[r2SCAN + Boltzmann transport] fcc Cu(111) with an O coverage of 12.4 atoms/nm², randomly deposited and annealed, average of 2 samples, 89 Å² surface supercell (remark: this method missed its lab check; some of the deposited atoms didn't stay): 1 - p (0 for a specular surface) = 0.741, resistivity size-effect coefficient per surface, Δρ × t, thick-film limit = 8.64 μΩ cm nm
[r2SCAN + Boltzmann transport] fcc Rh(110) with a single Cl adatom per supercell, surface area per cell: 123 Å² (remark: this method missed its lab check): 1 - p (0 for a specular surface) = 0.580, excess resistivity × film thickness per surface, thick-film limit, mean over current directions = 3.46 μΩ cm nm, surface-scattering contribution to the resistivity–thickness product per surface, thick-film limit, current along [1-10] = 2.67 μΩ cm nm, surface-scattering contribution to the resistivity–thickness product per surface, thick-film limit, current along [001] = 4.25 μΩ cm nm, diffuse scattering cross section per defect = 8.9 Å², rise in ρd above the clean-surface value, normalised to one defect per nm² = 0.53 μΩ cm nm
[r2SCAN + Boltzmann transport] Ru-capped CsCl-type RhAl(110) (thin melt-quenched cap), layer atom density 32 per nm², sample mean (N = 2), simulation cell area 100 Å² (remark: this method missed its lab check on pure metals; a learned potential made the layer; so thin a layer can crystallize, which makes the result depend on the cell; a wider cell would probably scatter more): 1 - p (0 for a specular surface) = 0.303, excess resistivity × film thickness per surface, thick-film limit, mean over current directions = 8.57 μΩ cm nm, surface-scattering contribution to the resistivity–thickness product per surface, thick-film limit, current along [001] = 7.11 μΩ cm nm, surface-scattering contribution to the resistivity–thickness product per surface, thick-film limit, current along [1-10] = 10.18 μΩ cm nm
[LAK + Boltzmann transport] C54 TiSi2(001) with 15.9 O atoms per nm², deposited at random and annealed, mean of 2 samples, 157 Å² surface cell, with a the shortest axis and c the longest (remark: the same calculation in r2SCAN missed its lab check on pure metals; the bare face reconstructs in this cell): 1 - p (0 for a specular surface) = 0.714, excess resistivity × film thickness per surface, thick-film limit, mean over current directions = 11.68 μΩ cm nm, surface-scattering contribution to the resistivity–thickness product per surface, thick-film limit, current along [100] = 13.12 μΩ cm nm, surface-scattering contribution to the resistivity–thickness product per surface, thick-film limit, current along [010] = 10.22 μΩ cm nm
[PBEsol + spin-orbit coupling + Boltzmann transport] bcc W(100) roughened by a two-layer-high mound of about one monolayer of its own atoms, surface area per cell: 161 Å² (remark: the same calculation in r2SCAN missed its lab check; the bare face reconstructs in this cell): 1 - p (0 for a specular surface) = 0.823, resistivity size-effect coefficient per surface, Δρ × t, thick-film limit = 16.63 μΩ cm nm
[PBEsol + spin-orbit coupling + Boltzmann transport] CsCl-type IrAl(110) with one surface Al vacancy per cell, surface area per cell: 101 Å² (remark: the same calculation in r2SCAN missed its lab check on pure metals; a wider cell would probably scatter more): 1 - p (0 for a specular surface) = 0.325, excess resistivity × film thickness per surface, thick-film limit, mean over current directions = 14.09 μΩ cm nm, surface-scattering contribution to the resistivity–thickness product per surface, thick-film limit, current along [001] = 9.69 μΩ cm nm, surface-scattering contribution to the resistivity–thickness product per surface, thick-film limit, current along [1-10] = 18.36 μΩ cm nm, diffuse scattering cross section per defect = 13.3 Å², rise in ρd above the clean-surface value, normalised to one defect per nm² = 5.77 μΩ cm nm
[r2SCAN + Boltzmann transport] P21/m AuAl(010) with a flat, clean surface, primitive surface cell, cell with β = 92° (remark: this method missed its lab check on pure metals): 1 - p (0 for a specular surface) = 0.230, excess resistivity × film thickness per surface, thick-film limit, mean over current directions = 4.71 μΩ cm nm, surface-scattering contribution to the resistivity–thickness product per surface, thick-film limit, current along [100] = 6.93 μΩ cm nm, added resistivity times thickness per surface of a thick film (current perpendicular to [100]) = 2.47 μΩ cm nm, diffuse scattering fraction 1 - p before relaxation (0 for specular scattering) = 0.225, excess resistivity × film thickness per surface, thick-film limit, assuming completely diffuse surface scattering = 20.48 μΩ cm nm
[LAK + Boltzmann transport] bcc Mo(211) with one surface Mo vacancy per cell, surface area per cell: 146 Å² (remark: the same calculation in r2SCAN missed its lab check): 1 - p (0 for a specular surface) = 0.644, excess resistivity × film thickness per surface, thick-film limit, mean over current directions = 7.64 μΩ cm nm, surface-scattering contribution to the resistivity–thickness product per surface, thick-film limit, current along [1-1-1] = 6.62 μΩ cm nm, surface-scattering contribution to the resistivity–thickness product per surface, thick-film limit, current along [01-1] = 8.66 μΩ cm nm, diffuse scattering cross section per defect = 40.9 Å², rise in ρd above the clean-surface value, normalised to one defect per nm² = 4.85 μΩ cm nm
[LAK + Boltzmann transport] Co/Si-terminated B20 CoSi(210) with a flat, clean surface, cut with its top layer 0.18 Å above the next (Co/Si) layer, termination variant 1, primitive surface cell (remark: the same calculation in r2SCAN missed its lab check on pure metals; leaves out conduction by topological surface states; a lower electronic state was found but not used): 1 - p (0 for a specular surface) = 0.310, excess resistivity × film thickness per surface, thick-film limit, mean over current directions = 74.27 μΩ cm nm, surface-scattering contribution to the resistivity–thickness product per surface, thick-film limit, current along [001] = 38.95 μΩ cm nm, surface-scattering contribution to the resistivity–thickness product per surface, thick-film limit, current along [1-20] = 109.55 μΩ cm nm, diffuse scattering fraction 1 - p before relaxation (0 for specular scattering) = 0.297, excess resistivity × film thickness per surface, thick-film limit, assuming completely diffuse surface scattering = 239.30 μΩ cm nm
[LAK + Boltzmann transport] MnP-type NiSi(010) roughened by 0.75 monolayer of its own atoms on random lattice sites, mean of 2 samples, 114 Å² surface cell (remark: the same calculation in r2SCAN missed its lab check on pure metals): 1 - p (0 for a specular surface) = 0.885, excess resistivity × film thickness per surface, thick-film limit, mean over current directions = 19.26 μΩ cm nm, surface-scattering contribution to the resistivity–thickness product per surface, thick-film limit, current along [100] = 15.08 μΩ cm nm, surface-scattering contribution to the resistivity–thickness product per surface, thick-film limit, current along [001] = 23.44 μΩ cm nm
[PBEsol + Boltzmann transport] aluminum-terminated (110) face of theta-phase CuAl2 after adsorption of one sulfur atom per cell, cut with its top layer 1.35 Å above the next (Al) layer, termination variant 1, 163 Å² surface cell (remark: the same calculation in r2SCAN missed its lab check on pure metals): 1 - p (0 for a specular surface) = 0.494, excess resistivity × film thickness per surface, thick-film limit, mean over current directions = 6.16 μΩ cm nm, surface-scattering contribution to the resistivity–thickness product per surface, thick-film limit, current along [001] = 5.44 μΩ cm nm, surface-scattering contribution to the resistivity–thickness product per surface, thick-film limit, current along [1-10] = 6.90 μΩ cm nm, diffuse scattering cross section per defect = 19.0 Å², rise in ρd above the clean-surface value, normalised to one defect per nm² = 2.38 μΩ cm nm
[r2SCAN + Boltzmann transport] R-3c Al5Mo(10-11), Al termination, smooth bare surface, cut with its top layer 0.32 Å above the next (Al) layer, termination variant 1, primitive surface cell (remark: this method missed its lab check on pure metals): 1 - p (0 for a specular surface) = 0.906, excess resistivity × film thickness per surface, thick-film limit, mean over current directions = 36.99 μΩ cm nm, surface-scattering contribution to the resistivity–thickness product per surface, thick-film limit, current along [1-210] = 34.34 μΩ cm nm, surface-scattering contribution to the resistivity–thickness product per surface, thick-film limit, current along [10-1-2] = 39.61 μΩ cm nm, diffuse scattering fraction 1 - p before relaxation (0 for specular scattering) = 0.800, excess resistivity × film thickness per surface, thick-film limit, assuming completely diffuse surface scattering = 40.81 μΩ cm nm
[PBEsol + Boltzmann transport] Si-terminated fluorite CoSi2(111) roughened by 0.5 monolayer of its own atoms on random lattice sites, average of 2 samples, as-cut top layer 0.77 Å above the next (Co) layer, surface cell area 147 Å² (remark: the same calculation in r2SCAN missed its lab check on pure metals; a lower electronic state was found but not used): 1 - p (0 for a specular surface) = 0.798, resistivity size-effect coefficient per surface, Δρ × t, thick-film limit = 14.84 μΩ cm nm
[PBEsol + Boltzmann transport] NiAl(211), CsCl structure type, smooth bare surface, (1×1) slab (remark: the same calculation in r2SCAN missed its lab check on pure metals): 1 - p (0 for a specular surface) = 0.803, excess resistivity × film thickness per surface, thick-film limit, mean over current directions = 11.46 μΩ cm nm, surface-scattering contribution to the resistivity–thickness product per surface, thick-film limit, current along [01-1] = 9.07 μΩ cm nm, surface-scattering contribution to the resistivity–thickness product per surface, thick-film limit, current along [1-1-1] = 13.85 μΩ cm nm, diffuse scattering fraction 1 - p before relaxation (0 for specular scattering) = 0.814, excess resistivity × film thickness per surface, thick-film limit, assuming completely diffuse surface scattering = 14.28 μΩ cm nm
[LAK + Boltzmann transport] (111)-oriented cubic L12 Al3Lu at a coverage of one hydrogen adatom per cell, surface area per cell: 120 Å² (remark: the same calculation in r2SCAN missed its lab check on pure metals): 1 - p (0 for a specular surface) = 0.627, resistivity size-effect coefficient per surface, Δρ × t, thick-film limit = 13.87 μΩ cm nm, diffuse scattering cross section per defect = -1.9 Å², rise in ρd above the clean-surface value, normalised to one defect per nm² = -0.42 μΩ cm nm
[LAK + Boltzmann transport] fcc Rh(100) under a thin melt-quenched SiO2 layer deposited with about 4 extra O atoms per nm², layer atom density 43 per nm², sample mean (N = 2), simulation cell area 116 Å² (remark: the same calculation in r2SCAN missed its lab check; a learned potential made the layer): 1 - p (0 for a specular surface) = 0.955, resistivity size-effect coefficient per surface, Δρ × t, thick-film limit = 6.30 μΩ cm nm
[LAK + Boltzmann transport] Si-terminated C40 NbSi2(10-11) with a flat, clean surface, cut with its top layer 0.50 Å above the next (Nb/Si) layer, primitive surface cell (remark: the same calculation in r2SCAN missed its lab check on pure metals): 1 - p (0 for a specular surface) = 0.603, excess resistivity × film thickness per surface, thick-film limit, mean over current directions = 24.55 μΩ cm nm, surface-scattering contribution to the resistivity–thickness product per surface, thick-film limit, current along [1-210] = 17.41 μΩ cm nm, surface-scattering contribution to the resistivity–thickness product per surface, thick-film limit, current along [10-1-2] = 31.85 μΩ cm nm, diffuse scattering fraction 1 - p before relaxation (0 for specular scattering) = 0.601, excess resistivity × film thickness per surface, thick-film limit, assuming completely diffuse surface scattering = 40.72 μΩ cm nm
[PBEsol + spin-orbit coupling + Boltzmann transport] fcc Ir(111) with a single S adatom per supercell, surface area per cell: 102 Å² (remark: the same calculation in r2SCAN missed its lab check): 1 - p (0 for a specular surface) = 0.680, resistivity size-effect coefficient per surface, Δρ × t, thick-film limit = 4.23 μΩ cm nm, diffuse scattering cross section per defect = 18.9 Å², rise in ρd above the clean-surface value, normalised to one defect per nm² = 1.18 μΩ cm nm
[r2SCAN + Boltzmann transport] Ta-capped CsCl-type NiAl(110) (thin melt-quenched cap), layer atom density 26 per nm², sample mean (N = 2), simulation cell area 93 Å² (remark: this method missed its lab check on pure metals; a learned potential made the layer; so thin a layer can crystallize, which makes the result depend on the cell): 1 - p (0 for a specular surface) = 0.662, excess resistivity × film thickness per surface, thick-film limit, mean over current directions = 9.16 μΩ cm nm, surface-scattering contribution to the resistivity–thickness product per surface, thick-film limit, current along [001] = 5.47 μΩ cm nm, surface-scattering contribution to the resistivity–thickness product per surface, thick-film limit, current along [1-10] = 12.88 μΩ cm nm
[r2SCAN + Boltzmann transport] MnP-structured RhSi(010) with 1 F adatom/cell, surface area per cell: 142 Å² (remark: this method missed its lab check on pure metals): 1 - p (0 for a specular surface) = 0.723, excess resistivity × film thickness per surface, thick-film limit, mean over current directions = 143.93 μΩ cm nm, surface-scattering contribution to the resistivity–thickness product per surface, thick-film limit, current along [100] = 238.54 μΩ cm nm, surface-scattering contribution to the resistivity–thickness product per surface, thick-film limit, current along [001] = 49.28 μΩ cm nm, diffuse scattering cross section per defect = -1.2 Å², rise in ρd above the clean-surface value, normalised to one defect per nm² = -2.32 μΩ cm nm
[PBEsol + Boltzmann transport] CsCl-type RhAl(110) with one surface Rh vacancy per cell, 100 Å² surface cell (remark: the same calculation in r2SCAN missed its lab check on pure metals; a wider cell would probably scatter more): 1 - p (0 for a specular surface) = 0.253, excess resistivity × film thickness per surface, thick-film limit, mean over current directions = 7.00 μΩ cm nm, surface-scattering contribution to the resistivity–thickness product per surface, thick-film limit, current along [001] = 7.10 μΩ cm nm, surface-scattering contribution to the resistivity–thickness product per surface, thick-film limit, current along [1-10] = 6.84 μΩ cm nm, diffuse scattering cross section per defect = 15.1 Å², rise in ρd above the clean-surface value, normalised to one defect per nm² = 4.18 μΩ cm nm
[r2SCAN + Boltzmann transport] Al-terminated D023 Al3Zr(110) with a flat, clean surface, (1×1) slab (remark: this method missed its lab check on pure metals): 1 - p (0 for a specular surface) = 0.334, excess resistivity × film thickness per surface, thick-film limit, mean over current directions = 16.78 μΩ cm nm, surface-scattering contribution to the resistivity–thickness product per surface, thick-film limit, current along [1-10] = 12.92 μΩ cm nm, surface-scattering contribution to the resistivity–thickness product per surface, thick-film limit, current along [001] = 20.83 μΩ cm nm, diffuse scattering fraction 1 - p before relaxation (0 for specular scattering) = 0.478, excess resistivity × film thickness per surface, thick-film limit, assuming completely diffuse surface scattering = 50.28 μΩ cm nm
[PBEsol + Boltzmann transport] Al-terminated C15 Al2Lu(100) with a flat, clean surface, (1×1) slab (remark: the same calculation in r2SCAN missed its lab check on pure metals): 1 - p (0 for a specular surface) = 0.330, excess resistivity × film thickness per surface, thick-film limit, mean over current directions = 7.86 μΩ cm nm, thickness times the resistivity added by one surface of a thick film, for current along whichever of two perpendicular surface axes is less resistive = 7.37 μΩ cm nm, resistivity increase times film thickness per surface in the thick-film limit, for current along the more resistive of two perpendicular surface axes = 8.37 μΩ cm nm, diffuse scattering fraction 1 - p before relaxation (0 for specular scattering) = 0.339, excess resistivity × film thickness per surface, thick-film limit, assuming completely diffuse surface scattering = 23.83 μΩ cm nm
[PBEsol + spin-orbit coupling + Boltzmann transport] I4/mmm Pt2Si(112) with a flat, clean surface, (1×1) slab (remark: the same calculation in r2SCAN missed its lab check on pure metals): 1 - p (0 for a specular surface) = 0.790, excess resistivity × film thickness per surface, thick-film limit, mean over current directions = 24.61 μΩ cm nm, surface-scattering contribution to the resistivity–thickness product per surface, thick-film limit, current along [11-1] = 21.99 μΩ cm nm, surface-scattering contribution to the resistivity–thickness product per surface, thick-film limit, current along [1-10] = 27.21 μΩ cm nm, diffuse scattering fraction 1 - p before relaxation (0 for specular scattering) = 0.791, excess resistivity × film thickness per surface, thick-film limit, assuming completely diffuse surface scattering = 31.13 μΩ cm nm